First-principles data

| Crystal | Space group | Functional | Isotropic shear modulus μ (Hill approximation) [GPa] | VRH-averaged elastic modulus E [GPa] | Elastic constant C11 [GPa] | Elastic constant C12 [GPa] | Elastic constant C44 [GPa] | experiment |
|---|---|---|---|---|---|---|---|---|
| Ca₃SiO₅ | P4̄3m | DFT-PBEsol | 43.78 | 115.8 | 145.0 | 91.24 | 60.70 | Ca3SiO5 (phase not stated): Young's modulus = 135 GPa |